DFT results

r2SCAN meta-GGA predicts that Zn4Sr3BaO8 (Pm) (remark: doubtful) has a hole mass (harmonic mean over directions) of 1.742 m_e.

BLYP gives NiMgP (P6_3/mmc) a density of states within about 0.2 eV of the Fermi level of 0.534 states/eV per atom.

r2SCAN meta-GGA gives HfCuGaAl (Pmmm) a transverse speed of sound in a polycrystal of 2.968 km/s and an elastic Debye temperature of 391.9 K.

GGA-PBEsol gives Ca4ClF7 (Pm) a static permittivity of 8.8.